Simulation summary

When Ni2Co(PO4)2 [P21] is calculated with r2SCAN+U, the root-mean-square displacement of Ni along one axis at 298 K is 0.072 Å, the root-mean-square displacement of Co along one axis at 298 K is 0.074 Å, the root-mean-square displacement of P along one axis at 298 K is 0.064 Å and the root-mean-square displacement of O along one axis at 298 K is 0.081 Å.

When K3Cu3As2 [R-3m] is calculated with DFT (r2SCAN), the root-mean-square displacement of K along one axis at 298 K is 0.164 Å, the root-mean-square displacement of Cu along one axis at 298 K is 0.153 Å and the root-mean-square displacement of As along one axis at 298 K is 0.133 Å.

We ran DFT (r2SCAN) on orthorhombic SrNbO3 and found that its root-mean-square displacement of Sr along one axis at 298 K is 0.093 Å, its root-mean-square displacement of Nb along one axis at 298 K is 0.052 Å and its root-mean-square displacement of O along one axis at 298 K is 0.087 Å.

When InS [Pnnm] is calculated with DFT (r2SCAN), the root-mean-square displacement of In along one axis at 298 K is 0.116 Å and the root-mean-square displacement of S along one axis at 298 K is 0.111 Å.

When Sr2Bi [I4/mmm] is calculated with r2SCAN+rVV10, the root-mean-square displacement of Sr along one axis at 298 K is 0.124 Å and the root-mean-square displacement of Bi along one axis at 298 K is 0.110 Å.

We ran DFT (r2SCAN) on Sr3ZnPtO6 [R-3c] and found that its root-mean-square displacement of Sr along one axis at 298 K is 0.077 Å, its root-mean-square displacement of Zn along one axis at 298 K is 0.087 Å, its root-mean-square displacement of Pt along one axis at 298 K is 0.056 Å and its root-mean-square displacement of O along one axis at 298 K is 0.093 Å.

When Y2SiO4(CO3) [P-1] is calculated with DFT (r2SCAN), the root-mean-square displacement of Y along one axis at 298 K is 0.068 Å, the root-mean-square displacement of Si along one axis at 298 K is 0.060 Å, the root-mean-square displacement of C along one axis at 298 K is 0.070 Å and the root-mean-square displacement of O along one axis at 298 K is 0.083 Å.

We ran DFT (r2SCAN) on V3S4 [C2/m] and found that its root-mean-square displacement of V along one axis at 298 K is 0.074 Å and its root-mean-square displacement of S along one axis at 298 K is 0.073 Å.

We ran DFT (r2SCAN) on KTlO2 [R-3m] and found that its root-mean-square displacement of K along one axis at 298 K is 0.109 Å, its root-mean-square displacement of Tl along one axis at 298 K is 0.079 Å and its root-mean-square displacement of O along one axis at 298 K is 0.093 Å.

When monoclinic ZrO2 [P21/c] is calculated with DFT (r2SCAN), the root-mean-square displacement of Zr along one axis at 298 K is 0.054 Å and the root-mean-square displacement of O along one axis at 298 K is 0.073 Å.

When LaCo3Cr4O12 [Im-3] is calculated with r2SCAN+U, the root-mean-square displacement of La along one axis at 298 K is 0.059 Å, the root-mean-square displacement of Co along one axis at 298 K is 0.058 Å, the root-mean-square displacement of Cr along one axis at 298 K is 0.052 Å and the root-mean-square displacement of O along one axis at 298 K is 0.070 Å.

When Sr5Cu2O8 [I4/mmm] is calculated with DFT (r2SCAN), the root-mean-square displacement of Sr along one axis at 298 K is 0.087 Å, the root-mean-square displacement of Cu along one axis at 298 K is 0.069 Å and the root-mean-square displacement of O along one axis at 298 K is 0.085 Å.